Computed values

According to harmonic transition-state theory on RPBE//rev-vdW-DF2, (CH3)3CNH2* dissociation to (CH3)3CNH* + H* at the (110) surface of tungsten has a log10(k_f/s⁻¹) at 200 °C of 4.0, a log10(k_f/s⁻¹) at 300 °C of 5.6, a log10(k_f/s⁻¹) at 400 °C of 6.6, a log10 of the reverse rate constant in s⁻¹ at 300 °C, per site at unit coverages of -0.5 and a log10 of the probability of reaction per surface impingement from the gas at 300 °C of -8.3.